Simulation summary

When orthorhombic Ba2MgAsP [Cmc21] is calculated with r²SCAN and r²SCAN+rVV10, the static relative permittivity is 15.4.

When orthorhombic RbCdCl3 [Pnma] is calculated with r²SCAN and r²SCAN+rVV10, the static relative permittivity is 6.6.

When monoclinic Bi4MnS7 [C2/m] is calculated with r²SCAN+rVV10 and PBEsol+U, the static relative permittivity is 86.1.

When rhombohedral K2Zr(IO3)6 [R-3] is calculated with DFT (r2SCAN), the static relative permittivity is 15.0.

When orthorhombic Tm2ZnS4 [Pnma] is calculated with DFT (r2SCAN), the static relative permittivity is 13.1.

When monoclinic VP2O7 [C2/c] is calculated with r²SCAN+U and HSE06, the static relative permittivity is 5.5.

We ran r²SCAN+U and HSE06 on orthorhombic MnAl2TeO8 [Cmmm] and found that its static relative permittivity is 12.6.

We ran r²SCAN+rVV10 and HSE06 on cubic Cs2TaCl6 [Fm-3m] and found that its static relative permittivity is 5.3.